Calculated properties

| crystal | method | Hirshfeld atomic charge on nickel in reactant 1 [e] | R_S–H (reacting bond in reactant 2) [Å] | Mayer bond index for the S-H bond that reacts in the second reactant | Hirshfeld charge on S in the second reactant [e] |
|---|---|---|---|---|---|
| gas-phase oxidative-addition pathway from Ni(CO)<sub>3</sub> + H<sub>2</sub>S to NiH(SH)(CO)<sub>3</sub> | ωB97X-D3(BJ) | -0.04 | 1.34 | 0.99 | -0.13 |